Cs1 H1 Sn1 (space group Ama2, No. 40), +0.75% [010]/[100] shear strain by DD-r²SCANH => calculated direct gap Eg,dir 1.478 eV